Q: What does optB88-vdW give for GaBNP (space group No. 156) ((0001) in-plane biaxial strain of -3.6%, no out-of-plane cell relaxation)?
A: The hole mass (harmonic mean over directions) is 0.408 m_e.

Task: estimate the vdW-DF-cx result for HRhS$_2$ (space group No. 31).
Answer: hole mass (harmonic mean over directions) 0.863 m_e, shear modulus (Hill average) 28.72 GPa, Young's modulus (Hill average) 69.61 GPa and Poisson's ratio (Hill average) 0.212

Q: What does optB88-vdW give for CaPbCl$_4$ (space group No. 123)?
A: The hole mass (harmonic mean over directions) is 1.225 m_e, the shear modulus (Hill average) is 11.08 GPa, the Young's modulus (Hill average) is 30.47 GPa, the elastic constant C11 is 55.14 GPa and the elastic constant C12 is 42.81 GPa.

Q: What does r2SCAN+D3(BJ) give for ordered Hg$_{0.2}$Cd$_{0.8}$S$_{0.2}$Te$_{0.8}$ (space group No. 160)?
A: The hole mass (harmonic mean over directions) is 0.129 m_e.